WC run on tetragonal Rh2AgZn3 (space group P4/mmm, no. 123) finished: DOS near E_F (about ±0.2 eV) = 0.256 states/eV per atom
HSE06 run on tetragonal ZrTa4C5(0 0 1) (space group I4/mmm, no. 139), 11.2 Å thick film finished: DOS near E_F (about ±0.2 eV) = 0.406 states/eV per atom
TM run on tetragonal La2SnO (space group P4/nmm, no. 129) finished: DOS near E_F (about ±0.2 eV) = 0.255 states/eV per atom
LDA run on rhombohedral LaNiAl4Ge2 (space group R-3m, no. 166) finished: DOS near E_F (about ±0.2 eV) = 0.241 states/eV per atom